Calculated properties

[PBEsol with the coupling to phonons] RuLaGe (P4/nmm): linear specific heat coefficient = 9.10 mJ/(mol K²)